## reduced-density amorphous InGaZnO$_{4}$ (ρ = 5.24 g cm⁻³), In atom (neighbours O at 2.06, 2.08, 2.16, 2.16 and 2.23 Å; nearest metal In at 3.21 Å; 4.41 Å from the defect) at an O vacancy (charge +1; the missing O was bonded to 1 In and 2 Zn; nearest metals Zn at 2.0 Å, In at 2.2 Å, Zn at 2.9 Å, Ga at 3.1 Å and Ga at 3.3 Å)
HSE06 on r2SCAN geometries results
remark: not checked against measurements; a learned potential made the glass; it may ionize in a larger cell; this method's Ga and In couplings were 30 to 70% too small in two measured radicals; the isotropic part lacks core polarization; this form is never the stable one in HSE06
isotropic part of the ¹¹⁵In hyperfine tensor: 261 MHz
¹¹⁵In HFCC (smallest-magnitude principal component): 259 MHz
¹¹⁵In A-tensor principal value (middle by absolute value): 260 MHz
principal value of A(¹¹⁵In) with the largest magnitude: 263 MHz